Calculated properties

bcc Cs(110) grown on bcc V(110) / r2SCAN+rVV10 / work of separation: 1.00 J m-2 / minimum distance across the interface d_min: 3.50 Å / ΔΦ (Cs relative to V): -2.80 eV
hexagonal Tb(0001) grown on monoclinic TaTe2(20-1) / r2SCAN+rVV10 / work of separation: 2.44 J m-2 / minimum distance across the interface d_min: 3.02 Å / ΔΦ (Tb relative to TaTe2): -1.67 eV
cubic CaS(100) grown on tetragonal Zn3P2(001) / r2SCAN+rVV10 with HSE06 band edges / valence band offset of CaS with respect to Zn3P2: -2.89 eV / conduction band offset of CaS with respect to Zn3P2: -0.670 eV
interface of Ge with Mg0.875Cd0.125S grown on GaAs(110) / HSE06 + spin-orbit coupling / valence band offset of Ge with respect to Mg0.875Cd0.125S: 2.98 eV / computed Eg(Ge): 0.711 eV / computed Eg(Cd0.125Mg0.875S): 4.06 eV